Simulation summary

Ni6AuAg3InSn in No. 156 by N12 => heat of formation 0.0 eV atom⁻¹
Zr3FeSi3 in No. 12, Ni_Si (next to 3 Fe), substitution level 1/18 by PBEsol => electronic DOS in a window of about ±0.4 eV centered on the Fermi energy 0.603 states/eV per atom, spin polarisation in the vicinity of the Fermi level -2.43 %, net spin magnetisation per cell 1.18 μB, max. atomic spin moment ms 0.663 μB
Pt9Zn2Sn in No. 123, Pd_Pt (site 2 of 4), substitution level 1/18 by r2SCAN+SOC => electronic DOS in a window of about ±0.4 eV centered on the Fermi energy 0.689 states/eV per atom
Rh9BiP5 in No. 1, two solute atoms near each other by HISS (remark: doubtful: it includes the strain energy of another functional's geometry) => energy of the pair relative to the two isolated defects 0.640 eV
TaFePt2 in P4/mmm, neutral Ta vacancy, 32-atom cell by PBEsol => avg. 1NN radial relaxation around the defect (+ outward, − inward) -0.026 Å, largest atomic shift in the host crystal 0.076 Å
ScPd5S in No. 123 by r²SCAN => unit cell dimension a 3.988 Å, c 6.901 Å
TiFePt2 in No. 139 by PET-OMat-S (machine-learned potential) (remark: without LO-TO splitting) => maximum zone-center phonon frequency (no LO-TO splitting) 236 cm-1
scrutinyite (lead(IV) oxide), Zn_Pb, substitution level 1/8 by r²SCAN => net spin magnetisation per cell 2.031 μB, max. atomic spin moment ms 0.549 μB